Computed values

formula, space group, method, formation energy from the elements [eV per atom]
TaW5Nb2, I4/mmm, HSE06, -0.1